Calculated properties

| Formula | Space group | System | Functional | Remark | Formation enthalpy [eV] |
|---|---|---|---|---|---|
| W2Mo2Se7Te | Cm | neutral F interstitial, 24-atom cell, from the pure elements | PET-MAD-S 1.6 (machine-learned potential) | doubtful: it includes the strain energy of another functional's geometry | -0.82 |
| ordered Ge0.125Si0.875 | C2/m, No. 12 | neutral lithium interstitial defect, Si-rich limit, 32-atom supercell | PBE | - | 0.32 |